Computed values

Compound  Symmetry  System  Method  Remark  Result
amorphous HfO2 with 6.7 F per nm²  -  surface Hf atom (bonded to 6 O, and to O of the adsorbate; 3.9 Å below the adsorbate-free surface's top heavy atom) beside intact adsorbed HCOOH, coverage 0.84 per nm²  HSE06 ΔSCF on r²SCAN+rVV10 geometries  its lab check passed, but had no case like this; one small patch, and a learned potential made the glass; the surface is metastable, as it has a lower form; its calibration, in a metal, may not carry over; at best metastable, as a reacted form is lower; a bond of the surface opens; less sure for a transition metal in a compound  Hf 4f7/2 binding energy (referenced to the vacuum level of the adsorbate-free surface, calibrated to one measured line) 22.46 eV
Hf(N(CH3)2)4 adsorbed on Si-terminated HfSi(210) (axes b < c < a)  -  -  optB88-vdW//rev-vdW-DF2  the same calculation in rev-vdW-DF2 missed its lab check  E_ads (negative if bound) -2.88 eV; ΔE_form (ref. Hf(s), CH4(g), NH3(g), H2(g)) 2.49 eV
α-quartz SiO2  P3221  complex formed by a nitrogen-for-oxygen substitution and a sulfur-for-oxygen substitution, charge 0, spin 1/2, about C1 symmetry, nucleus: O with 2 Si at 1.60 to 1.61 Å, 5.37 Å from the atom with the most spin  HSE  -  ¹⁷O principal hyperfine coupling constant (smallest in magnitude) -0.92 MHz; principal component of A(¹⁷O) with the second-largest magnitude -0.98 MHz; ¹⁷O A-tensor eigenvalue of largest magnitude -5.27 MHz; core correction A_1c to the ¹⁷O Fermi-contact hyperfine coupling 1.09 MHz
chd adsorbed on Mo(110) precovered with 5.3 Br per nm²  -  1.12 nm² cell, chd: 1,3-cyclohexadiene  RPBE//rev-vdW-DF2  the same calculation in rev-vdW-DF2 missed its lab check on clean surfaces; the layer rearranges into a higher form than its reference, and a lower one may exist  E_ads (negative if bound) 0.69 eV; E_ads − E_ads(clean surface), positive if weaker 1.69 eV
an extra B atom in amorphous Ti38B25N37  -  relaxed from the largest voids, mean over sites  RPBE on r²SCAN geometries  the same calculation in r2SCAN missed its lab check; a learned potential made the glass; single hops understate the barrier to diffusion  activation energy of the lowest-barrier elementary jump 0.98 eV; saddle-point solution energy of the lowest-barrier hop vs. bulk B 1.38 eV
amorphous In-Ga-O with In:Ga = 2:1  -  In atom (bonded to 5 O; 2.64 Å from the defect) at interstitial H (charge +1; as a hydroxyl; nearest metals In at 2.5 Å, In at 2.6 Å, In at 2.7 Å, In at 2.7 Å and Ga at 3.2 Å)  LAK on r²SCAN geometries  such values missed their lab check, which had only other elements; a learned potential made the glass  ¹¹⁵In NMR quadrupolar coupling parameter C_Q 124 MHz
tetragonal PbTiO3  P4mm  Ir on Pb's site  r²SCAN  the spin is unsure  local magnetic moment on the Ir atom in charge state +1, within its PAW sphere 1.39 μ_B; local magnetic moment on the Ir atom in charge state 0, within its PAW sphere 0.76 μ_B
Hf1 N1  Fm-3m  freestanding nanowire (growth direction [110], diameter 0.43 nm), 4-atom Hf2N2 repeat unit, axial transport at 300 K  r²SCAN  not checked against measurements; magnetic here, unlike the bulk, perhaps spuriously  ballistic-limit conductance (chemical potential shift Δμ = -0.2 eV) 0.000 G₀; ballistic-limit conductance (chemical potential shift Δμ = -0.1 eV) 0.000 G₀; ballistic-limit conductance (chemical potential shift Δμ = +0.1 eV) 0.000 G₀; ballistic-limit conductance (chemical potential shift Δμ = +0.2 eV) 0.000 G₀
reaction in which HF2⁻, accompanied by NH4⁺, splits the Si–N bond of the silicon nitride model fragment Si(NH2)2F-NHSiH3 in an aqueous medium  -  3 extra explicit H2O, [preassociated etchant] = 1 M, associative mechanism  ωB97M-V/SMD//B3LYP-D4  this method missed its lab check; in ωB97M-V/SMD it lies below a neighboring minimum, so is no barrier from that side  Gibbs free energy of the first transition state (Si-F bond formation) relative to the separated reactants at 25 °C 23.5 kJ/mol
amorphous In-Zn-O with In:Zn = 1:3  -  O atom (neighbours Zn at 1.94 Å (which has 4 O), Zn at 2.00 Å (3 O), Zn at 2.00 Å (4 O), Zn at 2.13 Å (4 O); 2.59 Å from the defect) at an O vacancy (charge 0; the missing O was bonded to 4 Zn; nearest metals Zn at 1.6 Å, Zn at 1.8 Å, Zn at 1.9 Å, Zn at 2.1 Å and Zn at 3.5 Å)  HSE06 ΔSCF on r²SCAN geometries  not checked against measurements; a learned potential made the glass  O 1s core-level shift (CLS) from the mean O binding energy in the pristine film 0.22 eV
Ga dangling bond (backed by three N) with added OH near the interface of HfO2 on GaN(0001)  -  distance from interface 1 0.7 Å, within GaN, (0001) Ga-face in contact with HfO2  HISS  one site in one model; the site was built around H, so may be tight; a lower structure may be missing; the passivant also bonds to other atoms; its depth differs with its charge; not checked against measurements  BE relative to a free OH radical (positive = bound), charge state 0 initial and final 5.00 eV; E_bind (> 0 for bound) with respect to free OH•, E_F at VBM(GaN) 1.66 eV; passivation energy relative to a free OH radical (positive for binding), mid-gap Fermi level in GaN 3.68 eV; ΔE_b (positive if bound) relative to a free OH radical for E_F = E_CBM(GaN) 4.79 eV
CF3C(O)O adsorbed on Ir(111) with an O precoverage of 5.8 nm⁻²  -  supercell area of 1.03 nm²  rev-vdW-DF2  -  q_ads (Bader) -0.49 e; adsorption-induced work function change 0.14 eV; highest adsorbate normal-mode frequency (harmonic approximation) 1529 cm⁻¹
BN  F-43m  C on B's site, net spin 1 μB at charge 0 and 0 μB at charge -1  HSE  one charge is never the lowest (negative U)  configuration coordinate displacement ΔQ for the 0/-1 transition 2.22 amu^½ Å; largest atomic displacement between the 0 and -1 charge states 0.50 Å
WO2ClF + HF → WO2F2 + HCl (gas-phase protonolysis)  -  -  ωB97X-D3(BJ)  -  change in entropy from reactants to products at 298 K and 1 bar -3.9 J/(mol K); zero-point energy correction to the reaction enthalpy -4.2 kJ/mol
amorphous In-Ga-O with In:Ga = 1:5  -  Ga atom (bonded to 5 O; 3.97 Å from the defect) at an O vacancy with one H 3.2 Å away (charge -1; as H on metal; the missing O was bonded to 3 Ga; the metals nearest to the vacant site are Ga at 1.6 Å, In at 1.8 Å, Ga at 2.1 Å, Ga at 3.1 Å and Ga at 3.4 Å)  HSE06 on r²SCAN geometries  such values missed their lab check; a learned potential made the glass; metals trap two of the electrons, and in HSE06 such forms are almost never as stable as charge +1  gallium-71 quadrupolar coupling C_Q 18.5 MHz
amorphous Ga-Zn-O with Ga:Zn = 1:5  -  O atom (bonded to 1 Ga and 3 Zn; 3.92 Å from the defect) at interstitial H (charge -1; as a hydroxyl; nearest metals Zn at 2.5 Å, Zn at 2.6 Å, Zn at 2.7 Å, Zn at 2.8 Å and Zn at 2.9 Å)  LAK on r²SCAN geometries  such values missed their lab check; a learned potential made the glass; metals trap two of the electrons, and in HSE06 such forms are almost never as stable as charge +1; includes a lasting rearrangement of the glass  NQCC C_Q for ¹⁷O 3.22 MHz